Crystal; Space group; System; Theory; Unit-cell parameter c [Å]
Y6RhTe2; P31m, trigonal; chlorine incorporated on the tellurium sublattice (Cl_Te), on 1 of 6 sublattice sites; r2SCAN; 3.981